crystal & space group & method & result \\
\hline
monoclinic Na3Cu2IrO6 & C2/m & r2SCAN+U & closest Ir–O contact distance 1.96 Å; closest Cu–O contact distance 2.01 Å; closest Na–O contact distance 2.31 Å \\
monoclinic Sr4Pd2Al3 & C2/m & r2SCAN & closest Pd–Al contact distance 2.56 Å; closest Sr–Pd contact distance 3.13 Å \\
Rb3AsCl7 & P4/mbm & r2SCAN+rVV10 & closest As–Cl contact distance 2.36 Å; closest Rb–Cl contact distance 3.28 Å \\
cubic Cs2LiLaF6 & Fm-3m & r2SCAN & closest Li–F contact distance 2.16 Å; closest La–F contact distance 2.33 Å; closest Cs–F contact distance 3.17 Å \\
triclinic V2O3F3 & P1 & r2SCAN+U & closest V–O contact distance 1.60 Å; closest V–F contact distance 1.84 Å \\
monoclinic C4H4N8 & P2_1/c & r2SCAN+rVV10 & closest C–H contact distance 1.08 Å; shortest N–N bond length 1.25 Å; closest C–N contact distance 1.30 Å \\
TlLaSe2 & R-3m & r2SCAN+rVV10 & closest La–Se contact distance 3.01 Å; closest Tl–Se contact distance 3.33 Å \\
Rb2Tl3Br5 & C2/m & r2SCAN+rVV10 & closest Tl–Br contact distance 3.18 Å; closest Rb–Br contact distance 3.47 Å \\
monoclinic Ca2ZnGe & P2_1/m & r2SCAN & closest Zn–Ge contact distance 2.66 Å; closest Ca–Zn contact distance 3.07 Å \\
orthorhombic Sr3CeS7 & Imm2 & r2SCAN+rVV10 & shortest S–S bond length 2.08 Å; closest Ce–S contact distance 2.74 Å; closest Sr–S contact distance 3.03 Å \\
Rb2CmNb2O7 & Cmcm & r2SCAN & closest Nb–O contact distance 1.84 Å; dNN(Cm–O) 2.37 Å; closest Rb–O contact distance 2.77 Å \\
hexagonal Dy5Si3B & P6_3/mcm & r2SCAN & closest Dy–B contact distance 2.58 Å; closest Dy–Si contact distance 2.97 Å \\
orthorhombic Sr3Au5 & Cmcm & r2SCAN & shortest Au–Au bond length 2.77 Å; closest Sr–Au contact distance 3.18 Å \\
Pd7Bi & Fm-3m & r2SCAN & closest Pd–Bi contact distance 2.83 Å; shortest Pd–Pd bond length 2.83 Å \\
monoclinic Ni5Cu7 & C2/m & r2SCAN & closest Ni–Cu contact distance 2.45 Å; shortest Ni–Ni bond length 2.45 Å; shortest Cu–Cu bond length 2.48 Å \\
LaNi4Al & P-6m2 & r2SCAN & shortest Ni–Ni bond length 2.41 Å; closest Ni–Al contact distance 2.44 Å; closest La–Ni contact distance 2.98 Å \\